Simulation summary

[r2SCAN+rVV10] Fm-3m Al(111) on R-3m RbLuS2(10-14): shortest nearest-neighbour distance across the interface = 2.37 Å, interface dipole = 1.30 eV
[r2SCAN+rVV10] Pnnm CuSe2(101) on Pm-3m PbTiO3(100): shortest nearest-neighbour distance across the interface = 2.77 Å, interface dipole = -0.163 eV